Computed values

With PET-OMat-S (machine-learned potential), we obtain for NiRu3Cu8 in P-3m1 a bulk modulus of 172 GPa.
With WC, we obtain for orthorhombic VMoN in Imma, no. 74 a volume of 11.1 A^3/atom.